Simulation summary

The initial uptake of RuO4 after the inhibitor (dimethylamino)trimethylsilane (100 Pa; a full layer wherever it stays) on bare Cu(111) versus methylated amorphous SiO2 (a model of SiOCH), with 2.8 Si-CH3 and 1.4 OH per nm² (precursor at 10 Pa) was studied in transition-state theory on rev-vdW-DF2//r2SCAN+rVV10 (no better than guessing on published processes) (remark: this method missed its lab check on sticking probabilities; first steps on ideal surfaces, not a film's selectivity; one patch of a glass that a learned potential made; the limits are for a further step that takes 1 s or no time; the slab may have a lower form; this approach missed its lab check on selectivity; uptake on Cu(111) may be too high; uptake on SiOCH is rough), where its lower bound on the uptake rate on Cu(111) relative to that on SiOCH at 250 °C, as log10 equals 11.5, its lower bound on the uptake rate on Cu(111) relative to that on SiOCH at 350 °C, as log10 equals 10.3, its upper limit of the common logarithm of the uptake rate on Cu(111) divided by that on SiOCH, 250 °C equals 12.7 and its upper limit of the common logarithm of the uptake rate on Cu(111) divided by that on SiOCH, 350 °C equals 13.3.